Simulation summary

Formula, Space group, Theory, ΔE_f [eV atom⁻¹]
scheelite-type EuMoO4, -, DFT (PBE), -2.57
GePtZr, No. 216, DFT (PBE), -1.01
HoB4, P4/mbm, DFT (PBE), -0.59
AlGaTe5, No. 82, r2SCAN meta-GGA, -0.35
LuSbSe3, Pnma, r2SCAN+rVV10, -1.14
RbAgCu2I4, P2, r2SCAN+rVV10, -0.55
FeSbSe, No. 14, r2SCAN meta-GGA, -0.14
SrSnN2, R-3m, r2SCAN+rVV10, -0.51
HfRb2S3, No. 36, DFT (PBE), -1.42
CsSrSbSe4, P21, r2SCAN+rVV10, -1.16
NiCuAl2, Cmmm, r2SCAN meta-GGA, -0.47
MnH2P2O7, C2/c, r2SCAN+U, -2.12
EuNbO4, No. 15, r2SCAN meta-GGA, -3.16
Co4Ge4La3, No. 139, r2SCAN meta-GGA, -0.55
Li3Sb, Fm-3m, r2SCAN meta-GGA, -0.73
C7H8S2, No. 1, r2SCAN+D4, -0.01